Simulation summary

hybrid DFT (HSE06) gives VO (space group Pmmn) a calculated smallest direct gap of 3.59 eV.

DFT (r2SCAN) predicts that Be4SiC3 (space group R-3m, rhombohedral) has a magnetization M of 0.00 μ_B/atom.

r2SCAN+rVV10 predicts that Al2CO5 (space group P2, monoclinic) has a volume per atom of 10.4 A^3/atom.

hybrid DFT (HSE06) gives zinc tetraphosphide (ZnP4) (space group P2_1/c, monoclinic) a calculated smallest direct gap of 0.85 eV.

hybrid DFT (HSE06) predicts that ZrNb2O6 (space group P2_1/c, monoclinic) has a magnetization M of 0.00 μ_B/atom.

hybrid DFT (HSE06) gives Rb9Pt2C4I5 (space group C2/m, monoclinic) a calculated E_gap of 1.67 eV.

DFT (r2SCAN) gives Cu2SiO3 (space group C2) a formation energy from the elements of -1.73 eV/atom.

r2SCAN+rVV10 predicts that BaPbSn (space group P63mc) has a ρ of 6.82 g/cm3, a ΔE vs. competing phases of 32 meV/atom and an atomisation energy per atom of 3.58 eV/atom.